When Ni7B [C2/m] is calculated with DFT-r2SCAN (remark: the magnetic order is undecided), the largest atomic moment is 0.83 μB, the magnetisation is 0.45 T, the size of the spin polarisation at Fermi level is 56 % and the lead of parallel spins over the best other order is 0.0 meV per magnetic atom.
We ran r²SCAN+U on triclinic nickel zirconium oxide (Ni3ZrO5) [P-1, no. 2] and found that its largest atomic moment is 1.68 μB, its magnetisation is 0.00 T and its lead of parallel spins over the best other order is -97 meV per magnetic atom.